Computed values

Formula	Space group	System	Theory	Remark	Result
Ba3P6Si4	P21/m, #11	-	DFT (r2SCAN)	-	crystallographic density Dx 3.72 g cm⁻³; formation energy ΔEcp relative to the most competing phases -1 meV/atom; cohesion energy 4.29 eV/atom
Ba8CoNb7O28	Cm	-	HSEsol	the magnetic order is undecided	net magnetic moment μ 0.1 μB/atom
C4O2S4	P21/c	-	r2SCAN+rVV10	-	E_form -0.1 eV/atom
Ga23N24O24SbZn24	Cm, #8	-	DFT (r2SCAN)	-	crystallographic density Dx 5.89 g cm⁻³; formation energy ΔEcp relative to the most competing phases 90 meV/atom; cohesion energy 4.03 eV/atom
As2Ca4S	I-42d, #122	-	hybrid DFT (HSE06)	-	computed band gap 2.4 eV
GeNiSb	Pbca, #61	-	DFT (r2SCAN)	-	computed band gap 0.0 eV
wolframite-type O4ScTa	-	substitutional magnesium on the scandium site	r2SCAN, against HSE06's band edges	-	acceptor level above the VBM 1.03 eV; classical capture barrier 2.26 eV; peak position of the acceptor luminescence band 3.45 eV
Cu4TiS4	I-42m	-	r2SCAN+rVV10	-	E_form -0.7 eV/atom
Ba2O5S (001) surface	C2/m, #12	-	DFT (r2SCAN)	-	energy change upon NH3 adsorption on a metal or metalloid ion -0.66 eV
Zn3AlAsS3	R3m	-	DFT (r2SCAN)	-	volume per atom 20 Å^3/atom
Bi24CuSb7Te48	Cm, #8	-	r2SCAN+rVV10	-	net magnetic moment μ 0.0 μB/atom
AcAl3	P63/mmc	-	DFT (r2SCAN)	-	bulk modulus B 62 GPa